First-principles data

Task: estimate the BEEF-vdW on rescaled rev-vdW-DF2 geometries result for B in-diffusion at Si-terminated ZrSi$_2$(021) (b > a > c, B at 1.6 atoms per nm², from the best surface site into the best site within the top 2.58 Å) (remark: not checked against measurements; the saddle leads to a state with a displaced host atom).
Answer: energy barrier for the entire pathway, neglecting zero-point vibrational energy 1.27 eV

Task: estimate the r2SCAN+rVV10 result for the polar Pca2₁ phase of Hf$_{0.5}$Zr$_{0.5}$O$_2$ with 6.25 cat.% Mg and compensating vacancies on 3.12% of O sites ((111) thin film under -2% biaxial strain, one quasirandom Hf$_{15}$Zr$_{15}$Mg$_2$O$_{62}$ supercell) (remark: not checked against measurements).
Answer: theoretical VBM–CBM gap (counting any defect levels) 4.3 eV

Q: What does r2SCAN on HSE06 geometries give for carbon at an interstitial site ($\mathrm{C_{i}}$) in monoclinic gallia (charge +1, spin 1/2, about C1 symmetry, nucleus: Ga with 6 O at 1.93 to 2.08 Å, 3.2 Å from the atom with the most spin) (remark: this charge is never the stable one)?
A: The ⁶⁹Ga quadrupole coupling constant is 18.4 MHz and the local spin population from Voronoi analysis is 0.014 electrons.

Task: estimate the r2SCAN+rVV10 result for an isolated Mn atom on suspended defect-free single-layer 2H-WSe$_2$, strained 4% biaxially in tension (at its landing site) (remark: the spin state depends on the k-mesh).
Answer: atomic moment of manganese by Hirshfeld analysis 5.40 μ_B and total spin magnetic moment 5 μ_B

Task: estimate the r2SCAN on HSE06 geometries result for a calcium–beryllium defect pair ($\mathrm{Ca_{Al}}$–$\mathrm{Be_{Al}}$) in aluminium nitride (charge -1, spin 1/2, about C1 symmetry, nucleus: Al with 4 N at 1.85 to 1.92 Å, 1.92 Å from the atom with the most spin) (remark: the isotropic part lacks core polarization).
Answer: isotropic hyperfine parameter a for ²⁷Al -23.0 MHz and ²⁷Al anisotropic hyperfine constant b (A∥ = a + 2b) 0.70 MHz

Task: estimate the RPBE//rev-vdW-DF2 result for the reaction Hf(NH3)CpCl2* → Hf(NH2)CpCl2* + H* on Hf/N-terminated HfN(100) (remark: this method puts whole depositions too far uphill).
Answer: reaction energy relative to isolated adsorbed species, without coadsorbate interactions -1.84 eV

Task: estimate the DD-r2SCAN result for a lithium–silver defect pair ($\mathrm{Li_{i}}$–$\mathrm{Ag_{Zn}}$) in zinc(II) oxide (ground-state structure at each charge state q) (remark: not checked against measurements).
Answer: relaxation volume of the defect with charge 0 11.5 Å3, biaxial strain coefficient of the formation energy, (001) plane, tensile strain positive, charge state q = 0 -91 meV/%, strain derivative of the defect formation energy for uniaxial stress along [100] (tensile strain positive), charge state 0, minimum over defect orientations -32 meV/% and strain sensitivity of the defect formation energy under [100] uniaxial tensile stress, signed maximum over orientations (q = 0) -21 meV/%

Q: What does LDA give for Pca2₁ ZrO$_2$ with an uncompensated oxygen-vacancy concentration of 3.12% of the O sublattice ((111) film, 0% biaxial strain, Zr$_{32}$O$_{62}$ supercell, uniform switching with O crossing the cation planes via Pbcm) (remark: not checked against measurements)?
A: The ferroelectric switching barrier is 114.4 meV per formula unit, the ΔE(reversed − initial), same dopant site occupancy is 2.5 meV per formula unit and the ½ΔP on switching, c-axis component is 63.6 μC cm⁻².

Task: estimate the r2SCAN on HSE06 geometries result for a copper–scandium defect pair ($\mathrm{Cu_{i}}$–$\mathrm{Sc_{Hf}}$) in monoclinic hafnium dioxide (charge +1, spin 1/2, about C1 symmetry, nucleus: Hf with 7 O at 2.05 to 2.22 Å and 1 Cu at 2.59 Å, 2.59 Å from the atom with the most spin).
Answer: local spin population from Voronoi analysis -0.006 electrons

Task: estimate the r2SCAN+rVV10 result for a w-Al$_{0.67}$Sc$_{0.33}$N(0001) capacitor (Mo(110) electrodes, shorted, V = 0) (8 cation planes thick, ordered alloy with zigzag chains of the rarer cation, bcc Mo strained to fit the film, single domain, with Si in place of all the outermost cations at its top interface, polarized toward the top interface) (remark: not checked against measurements).
Answer: ratio of the out-of-plane polarization in the middle of the film to that of the bulk 105 %

Task: estimate the ωB97X-D3(BJ) result for the post-reaction complex of the ligand exchange GeCl$_3$CH$_3$ + Al(CH$_3$)$_3$ → GeCl$_2$(CH$_3$)$_2$ + Al(CH$_3$)$_2$Cl in the gas phase (calculated as a singlet).
Answer: S$_{rel}$ (298 K, 1 bar, separated reactants as zero) -163.5 J/(mol K), length of the additional Cl-Al bond between the two reactants 2.47 Å, Cl-Al Mayer bond order (extra bond between the reactants) 0.41 and q$_{Hirshfeld}$ (first reactant fragment) -0.01 e

Q: What does HSE06+rVV10 on r2SCAN+rVV10 geometries give for Mg single atom on pristine InSe monolayer, free-standing (remark: not checked against measurements; may not be converged; a lower state that displaces an atom of the sheet isn't counted)?
A: The barrier to cross the sheet from its most stable binding site is 1.14 eV.